With LAK on r2SCAN geometries, we obtain for an O atom (bonded to 1 In and 2 Ga; 2.58 Å from the defect) at interstitial H (charge -1; as H on metal; nearest metals In at 1.8 Å, In at 1.9 Å, Ga at 2.9 Å, Ga at 3.0 Å and Ga at 3.1 Å) in amorphous multicomponent oxide with In, Ga and Zn cations in a mole ratio of 3:2:1 (remark: such values missed their lab check; a learned potential made the glass; usually not the lowest form at this charge; includes a lasting rearrangement of the glass) a C_Q(¹⁷O) of 5.76 MHz.
Calculations on an O atom (bonded to 1 Ga and 3 Zn; 2.84 Å from the defect) at an O vacancy holding one H (charge +1; as H on metal; the missing O was bonded to 1 Ga and 2 Zn; nearest metals Ga at 1.8 Å, Zn at 1.9 Å, Zn at 2.4 Å, Zn at 3.3 Å and Zn at 3.4 Å) in amorphous oxide of Ga and Zn in the atomic ratio 1:2 with r²SCAN (remark: such values missed their lab check; a learned potential made the glass) yield a C_Q(¹⁷O) of -2.48 MHz and a quadrupole asymmetry parameter η of 0.58.
Calculations on an O atom (bonded to 3 In and 1 Zn; 2.80 Å from the defect) at interstitial H (charge -1; as a hydroxyl; nearest metals Zn at 2.4 Å, In at 2.5 Å, Zn at 2.7 Å, In at 2.8 Å and In at 3.0 Å) in amorphous multicomponent oxide with In, Ga and Zn cations in a mole ratio of 4:1:1 with r²SCAN (remark: such values missed their lab check; a learned potential made the glass; it may ionize in a larger cell; metals trap two of the electrons, and in HSE06 such forms are almost never as stable as charge +1) yield a C_Q(¹⁷O) of 3.67 MHz and a quadrupole asymmetry parameter η of 0.17.
Calculations on an O atom (bonded to 4 Zn; 3.99 Å from the defect) at an O vacancy (charge 0; the missing O was bonded to 1 In and 3 Zn; nearest metals Zn at 1.7 Å, In at 1.8 Å, Zn at 2.1 Å, Zn at 2.2 Å and Zn at 3.2 Å) in amorphous In-Zn oxide (In:Zn = 1:5) with LAK on r2SCAN geometries (remark: such values missed their lab check; a learned potential made the glass; includes a lasting rearrangement of the glass) yield a C_Q(¹⁷O) of 2.49 MHz.
With LAK on r2SCAN geometries, we obtain for an O atom (bonded to 1 In and 3 Zn; 2.95 Å from the defect) at an O vacancy (charge 0; the missing O was bonded to 1 In and 2 Zn; nearest metals Zn at 1.6 Å, Zn at 1.6 Å, In at 1.9 Å, Zn at 3.3 Å and Zn at 3.4 Å) in amorphous oxide of In and Zn in the atomic ratio 1:2 (remark: such values missed their lab check; a learned potential made the glass) a C_Q(¹⁷O) of -1.79 MHz.
Calculations on an O atom (neighbours Ga at 1.83 Å (which has 3 O), Ga at 1.87 Å (4 O), In at 2.22 Å (5 O); 2.12 Å from the defect) at an O vacancy holding one H (charge +1; as H on metal; the missing O was bonded to 1 In and 2 Ga; nearest metals Ga at 1.6 Å, Ga at 2.0 Å, In at 2.5 Å, Ga at 3.3 Å and Ga at 3.6 Å) in amorphous In-Ga oxide (In:Ga = 1:5) with r²SCAN (remark: such values missed their lab check; a learned potential made the glass) yield a C_Q(¹⁷O) of 6.47 MHz and a quadrupole asymmetry parameter η of 0.37.
With HSE06 on r2SCAN geometries, we obtain for an O atom (bonded to 1 In and 3 Zn; 2.92 Å from the defect) at an O vacancy with one H 4.3 Å away (charge -1; as H on metal; the missing O was bonded to 2 In and 2 Zn; the metals nearest to the vacant site are In at 1.7 Å, Zn at 1.9 Å, Zn at 2.0 Å, Zn at 2.6 Å and Zn at 3.3 Å) in amorphous multicomponent oxide with In, Ga and Zn cations in a mole ratio of 1:1:2 (remark: such values missed their lab check; a learned potential made the glass; it may ionize in a larger cell; metals trap two of the electrons, and in HSE06 such forms are almost never as stable as charge +1; includes a lasting rearrangement of the glass) a C_Q(¹⁷O) of 1.27 MHz.
Calculations on an O atom (bonded to 3 In and 1 Zn at 1.93 to 2.28 Å) in amorphous oxide of In and Zn in the atomic ratio 2:1 (defect-free, quenched sample 5) with LAK on r2SCAN geometries (remark: such values missed their lab check; a learned potential made the glass) yield a C_Q(¹⁷O) of 1.48 MHz.
With LAK on r2SCAN geometries, we obtain for an O atom (bonded to 2 Ga and 2 Zn; 3.30 Å from the defect) at an O vacancy (charge +2; the missing O was bonded to 1 In, 1 Ga and 2 Zn; nearest metals Zn at 2.2 Å, Zn at 2.4 Å, Ga at 2.5 Å, In at 2.6 Å and Ga at 3.5 Å) in InGaZnO4 with an amorphous structure (remark: such values missed their lab check; a learned potential made the glass) a C_Q(¹⁷O) of -4.28 MHz.
With r²SCAN, we obtain for an O atom (bonded to 3 Ga and 1 Zn; 2.83 Å from the defect) at an O vacancy holding one H (charge -1; as H on metal; the missing O was bonded to 1 In, 1 Ga and 1 Zn; nearest metals Zn at 2.2 Å, Ga at 2.2 Å, In at 2.5 Å, Ga at 2.8 Å and Zn at 3.1 Å) in amorphous multicomponent oxide with In, Ga and Zn cations in a mole ratio of 1:4:1 (remark: such values missed their lab check; a learned potential made the glass; it may ionize in a larger cell; metals trap two of the electrons, and in HSE06 such forms are almost never as stable as charge +1; the sign means little, as η is near 1) a C_Q(¹⁷O) of 3.04 MHz and a quadrupole asymmetry parameter η of 0.91.
Calculations on an O atom (bonded to 2 In and 2 Ga; 2.32 Å from the defect) at an O vacancy (charge +2; the missing O was bonded to 2 In and 2 Ga; nearest metals In at 1.8 Å, Ga at 2.1 Å, In at 2.2 Å, Ga at 2.6 Å and Ga at 3.4 Å) in amorphous oxide of In and Ga in the atomic ratio 2:1 with HSE06 on r2SCAN geometries (remark: such values missed their lab check; a learned potential made the glass; includes a lasting rearrangement of the glass) yield a C_Q(¹⁷O) of 1.84 MHz.
Calculations on an O atom (bonded to 2 In and 1 Ga; 3.21 Å from the defect) at an O vacancy (charge 0; the missing O was bonded to 2 In and 1 Ga; nearest metals Zn at 1.5 Å, Ga at 1.8 Å, In at 2.2 Å, In at 2.4 Å and In at 3.7 Å) in amorphous In-Ga-Zn oxide (In:Ga:Zn = 1:2:1) with r²SCAN (remark: such values missed their lab check; a learned potential made the glass) yield a C_Q(¹⁷O) of 6.15 MHz and a quadrupole asymmetry parameter η of 0.06.
Calculations on an O atom (bonded to 2 In and 2 Zn; to 2 In and 1 Zn without the defect; 3.89 Å from the defect) at interstitial H (charge -1; as a hydroxyl; nearest metals Zn at 2.5 Å, In at 2.5 Å, Zn at 2.5 Å, Zn at 2.6 Å and In at 2.7 Å) in amorphous multicomponent oxide with In, Ga and Zn cations in a mole ratio of 2:1:3 with HSE06 on r2SCAN geometries (remark: such values missed their lab check; a learned potential made the glass; it may ionize in a larger cell; metals trap two of the electrons, and in HSE06 such forms are almost never as stable as charge +1) yield a C_Q(¹⁷O) of 3.37 MHz.
Calculations on an O atom (bonded to 2 Ga and 1 Zn; 3.89 Å from the defect) at an O vacancy with one H 3.4 Å away (charge +1; as H on metal; the missing O was bonded to 2 Ga and 1 Zn; the metals nearest to the vacant site are Ga at 1.7 Å, Ga at 2.0 Å, Zn at 2.1 Å, Ga at 3.3 Å and Zn at 3.4 Å) in amorphous Ga-Zn oxide (Ga:Zn = 2:1) with LAK on r2SCAN geometries (remark: such values missed their lab check; a learned potential made the glass) yield a C_Q(¹⁷O) of 5.25 MHz.
Calculations on an O atom (bonded to 2 Ga and 1 Zn at 1.84 to 1.96 Å) in amorphous oxide of Ga and Zn in the atomic ratio 1:1 (defect-free, quenched sample 3) with r2SCAN with semicore states (remark: such values missed their lab check; a learned potential made the glass) yield a C_Q(¹⁷O) of 4.97 MHz.
With HSE06 on r2SCAN geometries, we obtain for an O atom (bonded to 4 In; 2.70 Å from the defect) (the lower in coupling of 2 such) at an O vacancy holding one H (charge -1; as H on metal; the missing O was bonded to 4 In; nearest metals In at 1.8 Å, In at 1.9 Å, In at 2.1 Å, In at 2.8 Å and Ga at 3.7 Å) in amorphous multicomponent oxide with In, Ga and Zn cations in a mole ratio of 5:1:3 (remark: such values missed their lab check; a learned potential made the glass; it may ionize in a larger cell; metals trap two of the electrons, and in HSE06 such forms are almost never as stable as charge +1) a C_Q(¹⁷O) of -3.87 MHz.
Calculations on an O atom (bonded to 2 In and 1 Zn; 2.89 Å from the defect) at an O vacancy holding one H (charge -1; as H on metal; the missing O was bonded to 3 In; nearest metals In at 1.8 Å, In at 2.1 Å, In at 2.4 Å, In at 3.4 Å and In at 3.6 Å) in amorphous oxide of In and Zn in the atomic ratio 5:1 with LAK on r2SCAN geometries (remark: such values missed their lab check; a learned potential made the glass; it may ionize in a larger cell; metals trap two of the electrons, and in HSE06 such forms are almost never as stable as charge +1) yield a C_Q(¹⁷O) of 4.40 MHz.
With r2SCAN with semicore states, we obtain for an O atom (bonded to 4 In at 2.19 Å) in amorphous In2O3 (defect-free, quenched sample 7) (remark: such values missed their lab check; a learned potential made the glass) a C_Q(¹⁷O) of 2.25 MHz.
With HSE06 on r2SCAN geometries, we obtain for an O atom (bonded to 2 In and 1 Ga; 3.41 Å from the defect) at an O vacancy holding one H (charge +1; as H on metal; the missing O was bonded to 3 In and 1 Ga; nearest metals In at 2.0 Å, In at 2.1 Å, Ga at 2.4 Å, In at 2.6 Å and In at 3.8 Å) in amorphous In-Ga oxide (In:Ga = 1:1) (remark: such values missed their lab check; a learned potential made the glass) a C_Q(¹⁷O) of 5.32 MHz.
Calculations on an O atom (bonded to 1 In, 2 Ga and 1 Zn; 3.92 Å from the defect) at interstitial H (charge -1; as a hydroxyl; nearest metals Zn at 2.2 Å, In at 2.4 Å, In at 2.6 Å, In at 2.8 Å and Ga at 3.3 Å) in amorphous multicomponent oxide with In, Ga and Zn cations in a mole ratio of 2:3:1 with r²SCAN (remark: such values missed their lab check; a learned potential made the glass; metals trap two of the electrons, and in HSE06 such forms are almost never as stable as charge +1) yield a C_Q(¹⁷O) of 2.47 MHz and a quadrupole asymmetry parameter η of 0.75.
With HSE06 on r2SCAN geometries, we obtain for an O atom (of a hydroxyl; neighbours Ga at 1.90 Å (which has 4 O), Ga at 2.01 Å (5 O); H at 1.001 Å; 1.0 Å from the defect) at interstitial H (charge -1; as a hydroxyl; nearest metals Ga at 2.3 Å, Ga at 2.4 Å, Ga at 2.6 Å, Zn at 2.7 Å and Ga at 3.1 Å) in amorphous Ga-Zn oxide (Ga:Zn = 5:1) (remark: such values missed their lab check; a learned potential made the glass; metals trap two of the electrons) a C_Q(¹⁷O) of 6.09 MHz and a quadrupole asymmetry parameter η of 0.43.
With LAK on r2SCAN geometries, we obtain for an O atom (bonded to 2 In and 1 Ga; 3.24 Å from the defect) at an O vacancy (charge +2; the missing O was bonded to 4 In; nearest metals In at 2.2 Å, In at 2.4 Å, In at 2.5 Å, In at 2.8 Å and Zn at 3.3 Å) in amorphous multicomponent oxide with In, Ga and Zn cations in a mole ratio of 3:1:1 (remark: such values missed their lab check; a learned potential made the glass; includes a lasting rearrangement of the glass) a C_Q(¹⁷O) of 3.29 MHz.
Calculations on an O atom (bonded to 1 In and 2 Ga; 2.51 Å from the defect) at an O vacancy (charge +2; the missing O was bonded to 1 In and 2 Ga; nearest metals Ga at 1.7 Å, Ga at 2.0 Å, In at 2.5 Å, Ga at 3.0 Å and Ga at 3.0 Å) in amorphous oxide of In and Ga in the atomic ratio 1:2 with r²SCAN (remark: such values missed their lab check; a learned potential made the glass) yield a C_Q(¹⁷O) of 4.72 MHz and a quadrupole asymmetry parameter η of 0.83.
With HSE06 on r2SCAN geometries, we obtain for an O atom (bonded to 3 Ga; 3.95 Å from the defect) at an O vacancy with one H 3.0 Å away (charge -1; as H on metal; the missing O was bonded to 3 Ga; the metals nearest to the vacant site are Ga at 1.0 Å, Ga at 1.8 Å, Ga at 2.5 Å, Ga at 3.0 Å and Ga at 3.2 Å) in Ga2O3 with an amorphous structure (remark: such values missed their lab check; a learned potential made the glass; metals trap two of the electrons; includes a lasting rearrangement of the glass) a C_Q(¹⁷O) of 5.37 MHz.
Calculations on an O atom (bonded to 1 In, 1 Ga and 1 Zn at 1.88 to 2.21 Å) in amorphous In-Ga-Zn oxide (In:Ga:Zn = 1:3:2) (defect-free, quenched sample 6) with r2SCAN with semicore states (remark: such values missed their lab check; a learned potential made the glass) yield a C_Q(¹⁷O) of -3.65 MHz.
Calculations on an O atom (bonded to 2 In and 2 Zn at 2.00 to 2.40 Å) in amorphous multicomponent oxide with In, Ga and Zn cations in a mole ratio of 5:1:6 (defect-free, quenched sample 6) with LAK on r2SCAN geometries (remark: such values missed their lab check; a learned potential made the glass) yield a C_Q(¹⁷O) of -1.14 MHz.
Calculations on an O atom (bonded to 2 Ga and 1 Zn; 2.72 Å from the defect) at an O vacancy holding two H (charge 0; as two H on metals; the missing O was bonded to 2 Ga and 1 Zn; nearest metals Ga at 1.8 Å, Zn at 2.0 Å, Ga at 2.8 Å, Zn at 3.2 Å and Zn at 3.3 Å) in amorphous oxide of Ga and Zn in the atomic ratio 1:5 with r²SCAN (remark: such values missed their lab check; a learned potential made the glass; includes a lasting rearrangement of the glass; the sign means little, as η is near 1) yield a C_Q(¹⁷O) of -4.87 MHz and a quadrupole asymmetry parameter η of 0.95.
With HSE06 on r2SCAN geometries, we obtain for an O atom (bonded to 4 Zn; 3.32 Å from the defect) at an O vacancy holding one H (charge -1; as H on metal; the missing O was bonded to 3 In and 1 Zn; nearest metals Zn at 1.8 Å, In at 1.9 Å, Zn at 2.0 Å, In at 2.8 Å and In at 3.7 Å) in amorphous oxide of In and Zn in the atomic ratio 1:3 (remark: such values missed their lab check; a learned potential made the glass; it may ionize in a larger cell; metals trap two of the electrons, and in HSE06 such forms are almost never as stable as charge +1; includes a lasting rearrangement of the glass) a C_Q(¹⁷O) of 1.91 MHz.